We ran PBE0-D3(BJ)//ωB97X-D3(BJ) on Br atom elimination from CClBr2I upon gas-phase electron capture to leave the CClBrI⁻ anion (remark: not checked against measurements) and found that its reaction threshold energy from thermochemistry at 0 K is 0.01 eV.
We ran B2GP-PLYP-D3(BJ)//ωB97X-D3(BJ) on the gas-phase DEA reaction CFBrI + e⁻ → CBrI + F⁻ (remark: not checked against measurements) and found that its reaction threshold energy from thermochemistry at 0 K is 0.92 eV.
We ran B2GP-PLYP-D3(BJ)//ωB97X-D3(BJ) on the reaction MoF3Cl(g) + e⁻ → MoF3⁺(g) + Cl⁻(g) + e⁻ (remark: not checked against measurements) and found that its reaction threshold energy from thermochemistry at 0 K is 9.29 eV.
We ran CCSD(T)//ωB97X-D3(BJ) on the gas-phase dissociative electron attachment e⁻ + WSF4 → WF4⁻ + S (remark: not checked against measurements; a large triples correction) and found that its reaction threshold energy from thermochemistry at 0 K is 2.80 eV.
We ran B2GP-PLYP-D3(BJ)//ωB97X-D3(BJ) on the gas-phase dissociative electron attachment e⁻ + guan → (CH3)2CHNC(N(CH3)2)NC(CH3)2⁻ + H (parent molecule: the neutral radical of the N,N'-diisopropyl-2-dimethylamidoguanidinato ligand) (remark: not checked against measurements) and found that its reaction threshold energy from thermochemistry at 0 K is 1.31 eV.
We ran r2SCAN-D4//ωB97X-D3(BJ) on the gas-phase dissociative electron attachment e⁻ + As(OMe) → As + OCH3⁻ (remark: not checked against measurements) and found that its reaction threshold energy from thermochemistry at 0 K is 1.26 eV.
We ran B2GP-PLYP-D3(BJ)//ωB97X-D3(BJ) on the gas-phase dissociative ionization e⁻ + Sn(allyl)Me3 → SnMe3 + allyl⁺ + 2 e⁻ (remark: not checked against measurements) and found that its reaction threshold energy from thermochemistry at 0 K is 10.34 eV.
We ran PBE0-D3(BJ)//ωB97X-D3(BJ) on the gas-phase dissociative ionization e⁻ + ZnEt2(SMe2) → ZnEt(SMe2)⁺ + C2H5 + 2 e⁻ (remark: not checked against measurements) and found that its reaction threshold energy from thermochemistry at 0 K is 7.67 eV.
We ran r2SCAN-D4//ωB97X-D3(BJ) on F atom elimination from IrF2 upon gas-phase electron capture to leave the IrF⁻ anion (remark: not checked against measurements) and found that its reaction threshold energy from thermochemistry at 0 K is 2.99 eV.
We ran PBE0-D3(BJ)//ωB97X-D3(BJ) on the gas-phase dissociative ionization e⁻ + IrCp(CO)(PH3) → Ir(CO)(PH3) + Cp⁺ + 2 e⁻ (remark: not checked against measurements) and found that its reaction threshold energy from thermochemistry at 0 K is 12.14 eV.
We ran r2SCAN-D4//ωB97X-D3(BJ) on the Rh⁻ + S channel of DEA to gaseous RhS (remark: not checked against measurements; an atom's spin-orbit lowering may be too small) and found that its reaction threshold energy from thermochemistry at 0 K is 2.80 eV.
When the gas-phase dissociative electron attachment e⁻ + (SiMeCl2)2 → CH3SiCl2SiCl2CH2 + H⁻ (parent molecule: 1,1,2,2-tetrachloro-1,2-dimethyldisilane) is calculated with ωB97M-V//ωB97X-D3(BJ) (remark: not checked against measurements), the reaction threshold energy from thermochemistry at 0 K is 3.58 eV.
We ran CCSD(T)//ωB97X-D3(BJ) on the gas-phase dissociative ionization e⁻ + InMe(OMe)2 → InMe(OMe)⁺ + OCH3 + 2 e⁻ (remark: not checked against measurements) and found that its reaction threshold energy from thermochemistry at 0 K is 9.79 eV.
When the gas-phase DEA reaction SnF2Br2 + e⁻ → SnFBr2 + F⁻ is calculated with CCSD(T)//ωB97X-D3(BJ) (remark: not checked against measurements), the reaction threshold energy from thermochemistry at 0 K is 1.32 eV.
We ran B2GP-PLYP-D3(BJ)//ωB97X-D3(BJ) on the gas-phase dissociative ionization e⁻ + Rh(NH2)2 → Rh(NH2) + NH2⁺ + 2 e⁻ (remark: not checked against measurements) and found that its reaction threshold energy from thermochemistry at 0 K is 14.01 eV.
We ran ωB97M-V//ωB97X-D3(BJ) on the gas-phase dissociative ionization e⁻ + SbS2 → SbS + S⁺ + 2 e⁻ (remark: not checked against measurements) and found that its reaction threshold energy from thermochemistry at 0 K is 12.72 eV.
We ran ωB97M-V//ωB97X-D3(BJ) on the gas-phase dissociative electron attachment e⁻ + WH2Cl → WH2 + Cl⁻ (remark: not checked against measurements) and found that its reaction threshold energy from thermochemistry at 0 K is 0.93 eV.
We ran PBE0-D3(BJ)//ωB97X-D3(BJ) on the gas-phase ion-pair formation e⁻ + Nb(O)H3 → NbH3⁺ + O⁻ + e⁻ (remark: not checked against measurements) and found that its reaction threshold energy from thermochemistry at 0 K is 14.41 eV.
We ran PBE0-D3(BJ)//ωB97X-D3(BJ) on the gas-phase dissociative electron attachment e⁻ + BF2I → BFI + F⁻ (remark: not checked against measurements) and found that its reaction threshold energy from thermochemistry at 0 K is 3.70 eV.
When the gas-phase DEA reaction TaF4(NCO) + e⁻ → TaF3(NCO) + F⁻ is calculated with PBE0-D3(BJ)//ωB97X-D3(BJ) (remark: not checked against measurements), the reaction threshold energy from thermochemistry at 0 K is 2.60 eV.
When the gas-phase ion-pair formation e⁻ + MoMe(CO)2 → Mo(CO)2⁺ + CH3⁻ + e⁻ is calculated with CCSD(T)//ωB97X-D3(BJ) (remark: not checked against measurements; some of this molecule's thresholds have a large triples correction), the reaction threshold energy from thermochemistry at 0 K is 9.33 eV.
We ran ωB97M-V//ωB97X-D3(BJ) on the gas-phase ion-pair formation e⁻ + VO(OiPr) → VO⁻ + OiPr⁺ (rearranged) + e⁻ (remark: not checked against measurements) and found that its reaction threshold energy from thermochemistry at 0 K is 8.51 eV.
When loss of neutral SH on electron ionization of gas-phase As(SH) to leave As⁺ and 2 free electrons is calculated with ωB97M-V//ωB97X-D3(BJ) (remark: not checked against measurements; an atom's spin-orbit lowering may be too small), the reaction threshold energy from thermochemistry at 0 K is 12.11 eV.
We ran B2GP-PLYP-D3(BJ)//ωB97X-D3(BJ) on the gas-phase dissociative ionization e⁻ + TaMe2 → TaMe + CH3⁺ + 2 e⁻ (remark: not checked against measurements; spin-contaminated) and found that its reaction threshold energy from thermochemistry at 0 K is 12.79 eV.
We ran ωB97M-V//ωB97X-D3(BJ) on the gas-phase dissociative ionization e⁻ + HfCl4(NCMe) → HfCl4⁺ + MeCN + 2 e⁻ (NCMe: acetonitrile) (remark: not checked against measurements) and found that its reaction threshold energy from thermochemistry at 0 K is 12.16 eV.
We ran CCSD(T)//ωB97X-D3(BJ) on the dissociative (e,2e) ionization of gas-phase CoF(CO)2 to CO⁺ and neutral CoF(CO) (remark: not checked against measurements) and found that its reaction threshold energy from thermochemistry at 0 K is 14.86 eV.
When the gas-phase reaction e + SiH2(OH)2 → SiH(OH)2 + H⁺ + 2e is calculated with B2GP-PLYP-D3(BJ)//ωB97X-D3(BJ) (remark: not checked against measurements), the reaction threshold energy from thermochemistry at 0 K is 17.52 eV.
When the gas-phase DEA reaction SOF4 + e⁻ → SOF3 + F⁻ is calculated with ωB97M-V//ωB97X-D3(BJ) (remark: not checked against measurements), the reaction threshold energy from thermochemistry at 0 K is 0.35 eV.
We ran CCSD(T)//ωB97X-D3(BJ) on the gas-phase ion-pair formation e⁻ + Al(vinyl)Cl2 → AlCl2⁻ + C2H3⁺ + e⁻ (remark: not checked against measurements) and found that its reaction threshold energy from thermochemistry at 0 K is 10.22 eV.
We ran r2SCAN-D4//ωB97X-D3(BJ) on the gas-phase ion-pair formation e⁻ + TiF3Cl → TiF3⁺ + Cl⁻ + e⁻ (remark: not checked against measurements) and found that its reaction threshold energy from thermochemistry at 0 K is 9.86 eV.
When the gas-phase electron-impact dissociative ionization e + Ni(O)H → NiO⁺ + H + 2e is calculated with ωB97M-V//ωB97X-D3(BJ) (remark: not checked against measurements; a ground state's spin is unsure), the reaction threshold energy from thermochemistry at 0 K is 11.25 eV.
When the gas-phase dissociative ionization e⁻ + Zn(OtBu)2 → Zn(OtBu)⁺ + OtBu + 2 e⁻ is calculated with ωB97M-V//ωB97X-D3(BJ) (remark: not checked against measurements), the reaction threshold energy from thermochemistry at 0 K is 11.72 eV.